Computed values

Formula & System & Functional & Remark & Result \\
\hline
GaAs1−xPx (x = 0.5)/Hg0.125Zn0.875S0.6875Se0.3125 heterojunction, coherently strained to (110)-oriented AlP0.875Sb0.125 & - & HSE06+SOC & this method failed a lab check: barrier for electrons & barrier height for electrons going from GaAs0.5P0.5 to Hg0.125Zn0.875S0.6875Se0.3125 -0.540 eV \\
TiN(001) on TaN-terminated tungsten carbide-structured TaN(10−11) & - & r²SCAN+rVV10 & - & ideal work of separation 2.21 J m-2; metal–substrate work of adhesion W_a (not exceeding 2σ_metal) 2.21 J m-2; θ_c 76 °; film–substrate separation 2.18 Å \\
1L-GaS/1L-SiH & - & r²SCAN+rVV10 & - & binding energy E_b 8.25 meV Å⁻²; interfacial distance 2.754 Å; interface dipole energy -0.005 eV \\
Zr2Ni(110) (I4/mcm)/LiBr(100) (Fm-3m) junction & - & r²SCAN+rVV10 & this method failed a lab check: work of separation & ideal work of separation 0.76 J m-2 \\
Ge/AlP1−xSbx (x = 0.125) heterojunction, coherently strained to (110)-oriented GaAs & - & HSE06+SOC & this method failed a lab check: barrier for electrons & barrier height for electrons going from Ge to AlP0.875Sb0.125 -0.236 eV \\
TaGe2 on Ga2AsP(110) & - & r²SCAN with HSE06 band edges & this method failed a lab check: a barrier's change between two contacts on one III–V crystal; this method failed a lab check: a barrier's change between two nitrides or other such compounds on Si or Ge & n-type barrier height 0.79 eV; p-type barrier height 1.01 eV \\
MgO(100) (Fm-3m)/GeO2(100) (P4_2/mnm) interface & - & r²SCAN+rVV10 with HSE06 band edges & - & barrier height for holes going from MgO to GeO2 0.26 eV; barrier height for electrons going from GeO2 to MgO 3.21 eV \\
NiSi0.5Ge0.5(010)/Si0.5Ge0.5(001) interface with Pt substituted for Ni & 0.81×10¹⁴ per cm² & r²SCAN & an idealized interface; this method failed its lab check & segregation energy from bulk NiSi0.5Ge0.5 -0.37 eV; change in n-type Schottky barrier height (doped − undoped) -0.01 eV \\
Ru(10-11) (P6_3/mmc)/HfSe3(001) (P2_1/m) junction & - & r²SCAN+rVV10 & this method failed a lab check: work of separation & ideal work of separation 1.89 J m-2 \\
ZnSe(110) (F-43m)/InGaP2(112) (P-4m2) [zincblende (110)] interface, fit 2 & - & r²SCAN+rVV10 with HSE06 band edges & not checked against measurements & barrier height for holes going from ZnSe to InGaP2 -0.55 eV; barrier height for electrons going from InGaP2 to ZnSe 0.01 eV \\
Cd on H-terminated diamond(110) & - & r²SCAN & - & interface energy -0.57 J m-2 \\
Ia-3 Y2O3(110) on P-4m2 Si3Ge(112) [diamond structure (110)] & - & r²SCAN+rVV10 & - & ideal work of separation 2.01 J m-2; minimum interfacial distance 1.70 Å; interface dipole potential -3.38 eV \\